First-principles data

Task: estimate the r2SCAN result for RbHfF5 (space group Cmce).
Answer: highest phonon frequency ω_max 626 cm-1, arithmetic mean of the phonon frequencies 256 cm-1, Debye temperature ΘD based on the mean phonon frequency ⟨ω⟩ 490 K, width of the largest phonon bandgap 19 cm-1, zero-point energy 47.5 meV per atom and constant-volume specific heat capacity at 298 K 0.416 J/g·K

Q: What does r2SCAN+rVV10 give for C5H7CdCl2N3O3 (space group P-1)?
A: The highest phonon frequency ω_max is 3711 cm-1, the ωLO,max at Γ is 3711 cm-1, the arithmetic mean of the phonon frequencies is 961 cm-1, the Debye temperature ΘD based on the mean phonon frequency ⟨ω⟩ is 1843 K, the width of the largest phonon bandgap is 828 cm-1 and the zero-point energy is 178.7 meV per atom.